First-principles data

* CoSi (cobalt monosilicide) (P213, no. 198), B20 structure, (001)[110] shear, other stresses relaxed: DFT (r2SCAN) true shear stress (at 1.4% shear strain) 1.90 GPa, true shear stress (at 3.5% shear strain) 4.71 GPa, true shear stress (at 7% shear strain) 9.26 GPa, true shear stress (at 10.5% shear strain) 13.5 GPa, true shear stress (at 14% shear strain) 17.2 GPa, true shear stress (at 17.5% shear strain) 20.3 GPa
* AlAs (aluminum arsenide) (F-43m, no. 216), (111)[11-2] shear at a constant hydrostatic pressure of 8 GPa, other stress components relaxed, stress and strain relative to the hydrostatic state: RPBE true shear stress (at 21% shear strain) 3.82 GPa, true shear stress (at 24.5% shear strain) 4.00 GPa, true shear stress (at 28% shear strain) 4.04 GPa, true shear stress (at 31.5% shear strain) 3.95 GPa
* Si3N4 (silicon nitride) (P31c, no. 159), α-Si3N4-type, shear system (0001)[11-20], remaining stresses relaxed to zero: DFT (r2SCAN) (remark: the indices depend on the axes' setting, which may be turned 180° about c from the usual one) true shear stress (at 38.5% shear strain) 42.9 GPa
* SiC (F-43m), in shear on (110) along [001], other stresses relaxed: DFT (PBEsol) true shear stress (at 21% shear strain) 47.6 GPa, true shear stress (at 24.5% shear strain) 53.2 GPa, true shear stress (at 28% shear strain) 56.6 GPa, true shear stress (at 29.8% shear strain) 55.9 GPa, true shear stress (at 30.6% shear strain) 52.9 GPa
* ZnSe (zinc selenide) (F-43m, no. 216), pure shear stress on the (111) plane in the [1-10] direction: RPBE true shear stress (at 1.4% shear strain) 0.28 GPa, true shear stress (at 3.5% shear strain) 0.71 GPa, true shear stress (at 7% shear strain) 1.40 GPa, true shear stress (at 10.5% shear strain) 2.04 GPa, true shear stress (at 14% shear strain) 2.62 GPa, true shear stress (at 17.5% shear strain) 3.13 GPa
* TiN (titanium nitride) (Fm-3m, no. 225), pure shear stress on the (111) plane in the [11-2] direction: RPBE true shear stress (at 1.4% shear strain) 2.74 GPa, true shear stress (at 3.5% shear strain) 6.76 GPa, true shear stress (at 7% shear strain) 13.2 GPa, true shear stress (at 10.5% shear strain) 19.6 GPa, true shear stress (at 14% shear strain) 25.1 GPa
* Ni2Si (dinickel silicide) (Pnma, no. 62), structure type Co2Si, b < a < c, shear plane (010), shear direction [100], all other σij = 0: RPBE true shear stress (at 21% shear strain) 5.86 GPa, true shear stress (at 24.5% shear strain) 5.10 GPa
* PtAl2 (Fm-3m), fluorite-type structure, under a constant hydrostatic pressure of 8 GPa, in shear on (001) along [110], other stresses relaxed, stress and strain counted from the hydrostatic state: DFT (r2SCAN) (remark: past the first instability in r2SCAN) true shear stress (at 30.5% shear strain) 8.86 GPa, true shear stress (at 31.5% shear strain) 9.13 GPa, true shear stress (at 32.4% shear strain) 8.88 GPa
* NiGe (nickel germanide) (Pnma, no. 62), structure type MnP, b < a < c, shear plane (101), shear direction [010], all other σij = 0: RPBE true shear stress (at 14% shear strain) 6.36 GPa
* TiO2 (titanium dioxide) (I41/amd, no. 141), anatase, [010] shear on (001) under otherwise stress-free conditions: DFT (PBEsol) (remark: past the first instability in r2SCAN) true shear stress (at 21% shear strain) 6.03 GPa, true shear stress (at 24.5% shear strain) 6.62 GPa, true shear stress (at 25.5% shear strain) 6.68 GPa, true shear stress (at 28% shear strain) 6.44 GPa
* BP (boron phosphide) (F-43m, no. 216), pure shear stress on the (111) plane in the [11-2] direction: RPBE true shear stress (at 21% shear strain) 20.8 GPa, true shear stress (at 24.5% shear strain) 22.1 GPa, true shear stress (at 28% shear strain) 23.2 GPa, true shear stress (at 31.5% shear strain) 23.9 GPa, true shear stress (at 35% shear strain) 24.6 GPa, true shear stress (at 38.5% shear strain) 25.4 GPa
* Ti2N (dititanium nitride) (P42/mnm, no. 136), anti-rutile-type structure, in shear on (010) along [001], other stresses relaxed: DFT (r2SCAN) true shear stress (at 1.4% shear strain) 2.14 GPa, true shear stress (at 3.5% shear strain) 5.34 GPa, true shear stress (at 7% shear strain) 10.5 GPa, true shear stress (at 10.5% shear strain) 15.2 GPa, true shear stress (at 14% shear strain) 19.4 GPa, true shear stress (at 17.5% shear strain) 21.9 GPa
* TaAl3 (tantalum trialuminide) (I4/mmm, no. 139), D0_22, (001)[010] shear superposed on 8 GPa hydrostatic pressure, other stresses relaxed, stress and strain counted from the hydrostatically loaded cell: DFT (r2SCAN) (remark: past the first instability in r2SCAN) true shear stress (at 24.5% shear strain) 23.0 GPa, true shear stress (at 28% shear strain) 23.8 GPa, true shear stress (at 31.5% shear strain) 23.7 GPa
* W5Si3 (pentatungsten trisilicide) (I4/mcm, no. 140), W5Si3-type, (110)[001] shear, other stress components relaxed: RPBE true shear stress (at 28% shear strain) -0.71 GPa
* Ag3Sn (Pmmn, no. 59), Strukturbericht D0_a, b < c < a setting, shearing along [001] on (010), other stresses held at zero: DFT (PBEsol) true shear stress (at 11.6% shear strain) 2.48 GPa, true shear stress (at 12.2% shear strain) 2.46 GPa, true shear stress (at 13.1% shear strain) 2.42 GPa, true shear stress (at 14% shear strain) 2.31 GPa
* Co (cobalt) (P63/mmc, no. 194), pure shear stress on the (0001) plane in the [1-100] direction: DFT (PBEsol) true shear stress (at 1.4% shear strain) 1.58 GPa, true shear stress (at 3.5% shear strain) 3.86 GPa, true shear stress (at 7% shear strain) 6.99 GPa, true shear stress (at 8.8% shear strain) 7.82 GPa, true shear stress (at 9.4% shear strain) 7.86 GPa, true shear stress (at 10.5% shear strain) 7.67 GPa